Compound & Space group & System & Functional & Remark & Highest zone-center phonon [cm⁻¹] \\
\hline
α-SnO & - & - & rev-vdW-DF2 & without LO-TO splitting & 444 \\
ordered In0.5Al0.5P0.5As0.5 & P3m1 & (0001)-plane biaxial strain: +1%, cell clamped out of plane & GGA-PBEsol & without LO-TO splitting & 399 \\